Simulation summary

compound & space group & system & method & remark & result \\
\hline
gaseous TaMe & - & name: methyltantalum & ωB97M-V//ωB97X-D3(BJ) & - & multiplicity of the electronic ground state 3 \\
baddeleyite (zirconium(IV) oxide) & - & pair made of F at the O position and an O vacancy defect, charge 0, spin 1/2, on the O site with 4 Zr at a mean 2.21 Å and the O site with 3 Zr at a mean 2.09 Å, about C1 symmetry, nucleus: Zr with 6 O at 2.06 to 2.26 Å, 3.34 Å from the atom with the most spin & r2SCAN on HSE06 geometries & not checked against measurements & ⁹¹Zr quadrupole coupling constant CQ -34.6 MHz \\
amorphous InGaZnO4 & - & O atom (bonded to 1 In, 1 Ga and 2 Zn at 1.97 to 2.21 Å), defect-free, quenched sample 6 & HSE06 on r2SCAN geometries & such values missed their lab check; a learned potential made the glass & ¹⁷O C_Q 1.48 MHz \\
ruthenium monoaluminide (RuAl) & Pm-3m, No. 221 & Al vacancy defect & r2SCAN + transition-state theory with r2SCAN vibrations & this method missed its lab check on diffusion in compounds; its lowest form is Ru vacancy plus Ru on Al's site; uses lower magnetic states in which it wasn't relaxed & log₁₀ of the defect's own diffusivity (cm²/s, not multiplied by defect concentration) at 300 °C -25.3 \\
β-trisilicon tetranitride & - & Fe at the Si position, charge -2, spin 2, about Cs symmetry, nucleus: N with 2 Si at 1.66 Å and 1 Fe at 1.97 Å, 1.97 Å from the atom with the most spin & DFT-HSE06 & - & ¹⁴N principal hyperfine coupling constant (smallest in magnitude) 2.31 MHz; principal component of A(¹⁴N) with the second-largest magnitude 2.67 MHz; ¹⁴N HFC tensor principal value of greatest magnitude 4.11 MHz; core-polarization correction to the ¹⁴N Fermi-contact hyperfine coupling -0.46 MHz \\
gaseous HfCl3(NEt2) & - & name: trichloro(diethylamido)hafnium & binary-encounter-Bethe (BEB) theory on Hartree-Fock orbitals with an ωB97M-V threshold & not checked against measurements; Hartree-Fock's electronic state may differ from DFT's & maximum total EI cross section 24.7 Å²; electron impact energy at maximum σ_ion 75 eV \\
reaction Si3H8* + Cl* → SiH3SiH2SiH2* + HCl* on Ni-terminated δ-Ni2Si(100) (axes b < a < c) & - & - & rev-vdW-DF2 & not checked against measurements; an adsorbate has partly split & reaction energy relative to isolated adsorbed species, without coadsorbate interactions 0.39 eV \\
bare Ir(111) & - & C atom (in C6H14NSi; bonded to H, N and 2 C; one of 2 alike) of reacted SiH3(NiPr2) (split into C6H14NSi (on Ir) and 3 × H (on Ir)), coverage 0.98 per nm² & r2SCAN on r2SCAN+rVV10 geometries & other products may be lower & Q_Bader of C (ground state) 0.41 e; initial-state ΔBE(C 1s) range across like atoms (max − min) 0.06 eV \\
Al/Ta co-substituted HfO2 (monoclinic, P21/c) with cation fractions of 6.25% and 6.25%, respectively & - & zero pressure, one Hf28Al2Ta2O64 SQS & DFT (LDA) & not checked against measurements & calculated energy band gap (counting any defect levels) 3.6 eV \\
the reaction CuCl* → Cu* + Cl* on Al-terminated θ-CuAl2(001) precovered with 2.7 Al per nm² & - & 1.46 nm² cell & harmonic transition-state theory on RPBE//rev-vdW-DF2 & the saddle has no imaginary mode on a rigid slab & log₁₀(k_−1/s⁻¹), reverse step, per site with θ = 1 for each reacting adsorbate, T = 300 °C 8.3; log10 of the fraction of gas-phase collisions with the surface that lead to reaction at 300 °C 0.0 \\
InH3(NH3) → InH2(NH3) + H (gas phase) & - & - & PBE0-D3(BJ)//ωB97X-D3(BJ) & not checked against measurements & BDE at 0 K 3.04 eV \\
the aqueous oxidation of the Ge-Ge bond of GeH(GeH3)(OH)-GeH3 (a cluster model of germanium) by HO2⁻ & - & 3 further explicit waters, etchant at 1 mol/L, an alternative to the lowest path found, multistep oxidation & ωB97M-V/C-PCM//B3LYP-D4 & this method missed its lab check; rough, as a constrained structure stands in for a saddle; ωB97M-V's barriers for Ge and SiGe are far above those from measured etch rates & Gibbs energy of activation at 25 °C taken as the largest increase from the reactants or any preceding minimum 75.1 kJ/mol \\
two-step (AB) thermal ALD of Mo on single-crystal Mo(110), A = MoF5, B = H2O & - & doses: 10 Pa for 2 s then 100 Pa for 10 s, with 5 s purges & a mean-field microkinetic model on r2SCAN+rVV10//rev-vdW-DF2 (worse than guessing on published processes) & this model missed its lab check; saturation is unsure, as dense layers rebuild the surface; no growth of Mo, with solid MoO2 favoured; that may be false, as this functional puts deposition too far uphill & net areal density of Mo atoms added per cycle at 300 °C 0.00 atoms/nm²; net areal density of Mo atoms added per cycle at 400 °C 0.00 atoms/nm² \\
dissociative ionization of gaseous BH(OH2) to BH⁺ + H2O + 2e⁻ by electron impact & - & - & CCSD(T)//ωB97X-D3(BJ) & not checked against measurements; a structure keeps a stray imaginary mode; the neutral has a lower form & thermodynamic threshold (T = 0 K) 9.99 eV \\
clean monoclinic HfO2(-111) & - & reaction MoF6 → MoF5* + F* (dissociative adsorption), lateral cell area of 1.31 nm² & HSE06-D3(BJ)//r2SCAN+rVV10 & r2SCAN+rVV10 missed its lab check on barriers; a higher saddle may lie on the way; a lower path may exist; the saddle covers only a later part of the step & forward barrier from the beginning of the reaction path 0.87 eV; apparent activation energy (TS relative to the separated reactants) -3.35 eV; ΔE‡_overall, largest rise from any state to a subsequent one 0.87 eV \\
amorphous Ga-Zn oxide (Ga:Zn = 2:1) & - & O atom (neighbours Ga at 1.87 Å (which has 5 O), Ga at 1.92 Å (3 O), Zn at 1.93 Å (4 O); 3.07 Å from the defect) at an O vacancy (charge 0; the missing O was bonded to 3 Ga; nearest metals Ga at 1.6 Å, Ga at 1.7 Å, Ga at 2.4 Å, Ga at 2.8 Å and Zn at 3.1 Å) & HSE06 ΔSCF on r2SCAN geometries & not checked against measurements; a learned potential made the glass; includes a lasting rearrangement of the glass & ΔBE(O 1s) relative to the O mean in the defect-free film -1.20 eV \\
substitutional N on the O site in amorphous In-Ga-O (In:Ga = 3:1) & - & - & DFT-r2SCAN & a learned potential made the glass; not checked against measurements, and a related check on crystals missed; a single hole may be bound too weakly & standard deviation over sites of the effective correlation energy U 0.44 eV \\
aqueous-phase Si–N bond breaking by HCl in silicon nitride modeled by the Si(NH2)3-NHSiH3 cluster & - & 3 additional explicit water molecules, 1 M preassociated etchant, associative pathway & LC-ωPBE-D3(BJ)/SMD//B3LYP-D4 & this method missed its lab check & G_rel of the reactant complex (RC) at 25 °C, with the infinitely separated reactants set to zero -35.9 kJ/mol; Gibbs free energy of the first transition state (Si-Cl bond formation) relative to the separated reactants at 25 °C 31.0 kJ/mol; Gibbs free energy of the intermediate (adduct) relative to the separated reactants at 25 °C 22.1 kJ/mol; free energy of the second transition state (Si–N bond breaking) relative to the isolated reactants at 25 °C 28.6 kJ/mol; G_rel of the product complex (25 °C, reference: infinitely separated reactants) -46.5 kJ/mol \\
InCl3 adsorption on Si(100)-2×1 with a single H on each atom of every dimer & - & coverage 0.85 per nm², reacted: 1 of its Cl on 1 Si, its In on 1 Si, inserted into a surface bond, and in the surface 1 Si-Si bond opened & RPBE-D3//r2SCAN+rVV10 & not checked against measurements; counts from the monomer, though the vapour can be largely dimers; other products may be lower & reactive adsorption energy E_ads vs. gas-phase adsorbate (more negative = stronger binding) -0.85 eV \\
gaseous P(OH) & - & name: hydroxophosphorus & ωB97X-D3(BJ) & - & vibrational zero-point energy 0.349 eV \\
B20 CoSi & P213 & Ti on Co's site & DFT-r2SCAN & not checked against measurements & lowest eigenvalue of the elastic dipole tensor (positive for lattice expansion) 14.0 eV; second-largest principal component of the elastic dipole tensor (positive if the defect expands the lattice) 14.0 eV; maximum eigenvalue of the elastic dipole tensor Pij (positive = expansive) 20.0 eV \\
methyl-terminated amorphous SiO2 with residual OH (2.8 Si-CH3 and 1.4 OH per nm²), a model of SiOCH & - & reaction O-H* + MoO2Cl2 → O-MoO2Cl* + HCl at a full inhibitor layer of butylphosphonic acid (bound by BuPO3H2 + OH* → PC4H10O3* + H2O; 0.7 per nm²), slab cell with a surface area of 1.45 nm² & optB88-vdW//r2SCAN+rVV10 & not checked against measurements; an unconfirmed saddle; one patch of a glass that a learned potential made; the slab may have a lower form & apparent barrier (transition state vs. separated reactants) 0.50 eV; Ea from the adsorbed state 1.48 eV \\
wz-AlN:Be,Si with 16.7% Be and 16.7% Si as percentages of all cation sites & - & fully relaxed, single Al32Be8Si8N48 SQS, single domain & DFT-HSE06 & not checked against measurements & e33 1.31 C m⁻²; e31 -0.39 C m⁻²; e15 -0.19 C m⁻²; effective piezoelectric stress coefficient e31,f of a clamped film -0.75 C m⁻² \\
β-gallium sesquioxide & C2/m, No. 12 & pair made of Li at the Ga position and H in an interstitial position, charge +1, at a 4-fold site of Ga, Cs symmetry, local vibrational mode: the highest of 2 found about its light atoms, mainly a stretch of O-H & RPBE at r2SCAN's lattice & further local modes may be missing & harmonic vibrational frequency 3583 cm^-1 \\